Calculations on KZn2BSe3Cl2 [R32, rhombohedral] with r2SCAN+D3(BJ)-ATM yield a wavenumber of the lowest-lying optical phonon at the Brillouin zone centre (negative if imaginary) of -36.54 cm^-1, an average high-frequency dielectric constant of 4.177, a static refractive index n(0) averaged over directions of 2.044 and a birefringence n_∥ − n_⊥ relative to the optic axis of -0.328.
With SOGGA11, we obtain for CaSnTe2 [P4/mmm, tetragonal] a wavenumber of the lowest-lying optical phonon at the Brillouin zone centre (negative if imaginary) of 34.25 cm^-1.
With rVV10, we obtain for HfPbSe3Te [P3m1, trigonal] a wavenumber of the lowest-lying optical phonon at the Brillouin zone centre (negative if imaginary) of 16.40 cm^-1.
Calculations on ReCrB2 [Amm2, orthorhombic] with hybrid DFT (HSE06) yield a wavenumber of the lowest-lying optical phonon at the Brillouin zone centre (negative if imaginary) of 178.2 cm^-1.
With hybrid DFT (HSE06), we obtain for Mg2CoZn2Hg [C2/m, monoclinic] (using the Mg2CoZn2Cu cell parameters) a wavenumber of the lowest-lying optical phonon at the Brillouin zone centre (negative if imaginary) of 41.69 cm^-1.
Calculations on ScAg2Ga [P4/mmm] with hybrid DFT (HSE06) yield a wavenumber of the lowest-lying optical phonon at the Brillouin zone centre (negative if imaginary) of 82.02 cm^-1.
Calculations on Rb2NaCdF6 [Fm-3m, cubic] with DFT (r2SCAN) yield a wavenumber of the lowest-lying optical phonon at the Brillouin zone centre (negative if imaginary) of 41.17 cm^-1.
With DFT-PBEsol, we obtain for ScGe [Cmcm] (+4.5% shear strain between [001] and [100]) a wavenumber of the lowest-lying optical phonon at the Brillouin zone centre (negative if imaginary) of 113.2 cm^-1.
Calculations on indium monobismuthide [P4/nmm, tetragonal] ((001) plane strained biaxially by +0.8%) with DFT (r2SCAN) (remark: doubtful: it relaxed to a cell whose proportions differ from the given one's by over 8%) yield a wavenumber of the lowest-lying optical phonon at the Brillouin zone centre (negative if imaginary) of 39.91 cm^-1.
With hybrid DFT (HSE06), we obtain for Lu2PdAg [P4/mmm, tetragonal] a wavenumber of the lowest-lying optical phonon at the Brillouin zone centre (negative if imaginary) of 64.98 cm^-1.
Calculations on CaZn4O5 [C2/m, monoclinic] with MACE-MPA-0 (machine-learned potential) yield a wavenumber of the lowest-lying optical phonon at the Brillouin zone centre (negative if imaginary) of 53.86 cm^-1.
With DFT-PBEsol, we obtain for PTeSe [C2/m, monoclinic] a wavenumber of the lowest-lying optical phonon at the Brillouin zone centre (negative if imaginary) of 57.71 cm^-1.
Calculations on MgHfAu2 [Fm-3m, cubic] (using the MgHfPd2 cell parameters) with hybrid DFT (HSE06) yield a wavenumber of the lowest-lying optical phonon at the Brillouin zone centre (negative if imaginary) of 83.93 cm^-1.
With PET-MAD-S 1.6 (machine-learned potential), we obtain for InZr2Ti [P4/mmm, tetragonal] a wavenumber of the lowest-lying optical phonon at the Brillouin zone centre (negative if imaginary) of 92.79 cm^-1.
With r2SCAN+D3(BJ), we obtain for SnBr2I2 [C2/c] (at 4.5 GPa) a wavenumber of the lowest-lying optical phonon at the Brillouin zone centre (negative if imaginary) of 32.69 cm^-1.
With hybrid DFT (HSE06), we obtain for HfTaNbC3 [P-3m1] a wavenumber of the lowest-lying optical phonon at the Brillouin zone centre (negative if imaginary) of 81.53 cm^-1.
With DFT (r2SCAN), we obtain for SrCaAu2Zn [Imm2, orthorhombic] (-1% uniaxial strain parallel to [001]) a wavenumber of the lowest-lying optical phonon at the Brillouin zone centre (negative if imaginary) of 52.58 cm^-1.
With DFT-PBEsol, we obtain for SrNiGe3 [I4mm, tetragonal] a wavenumber of the lowest-lying optical phonon at the Brillouin zone centre (negative if imaginary) of 110.8 cm^-1, a ρ_ab (phonon-limited, 300 K) of 15.76 μΩ cm, an e-ph resistivity at 300 K (I ∥ c) of 24.83 μΩ cm, an EPC constant λ of 0.359 and an electron mean free path at 300 K of 9.184 nm.
Calculations on BaCaAg2P2 [P-3m1, trigonal] with DFT-PBEsol yield a wavenumber of the lowest-lying optical phonon at the Brillouin zone centre (negative if imaginary) of 71.13 cm^-1.
Calculations on CaGa2S2Se2 [Cccm, orthorhombic] (using the SrGa2S2Se2 cell parameters) with HSE12 yield a wavenumber of the lowest-lying optical phonon at the Brillouin zone centre (negative if imaginary) of 40.52 cm^-1.
Calculations on ordered Si0.375Ge0.625 [Pmm2, orthorhombic] with GFN1-xTB (tight binding) yield a wavenumber of the lowest-lying optical phonon at the Brillouin zone centre (negative if imaginary) of 64.27 cm^-1.
With DFT (r2SCAN), we obtain for Ba3Ga3Ge2SbO14 [P321, trigonal] a wavenumber of the lowest-lying optical phonon at the Brillouin zone centre (negative if imaginary) of 76.77 cm^-1.
With r2SCAN+D3(BJ), we obtain for HfTiSe2Te2 [P-3m1] a wavenumber of the lowest-lying optical phonon at the Brillouin zone centre (negative if imaginary) of 26.28 cm^-1.
Calculations on InCrO2 [R-3m, rhombohedral] ((11-20) plane strained biaxially by +0.5%) with MACE-MPA-0 (machine-learned potential) yield a wavenumber of the lowest-lying optical phonon at the Brillouin zone centre (negative if imaginary) of -39.56 cm^-1.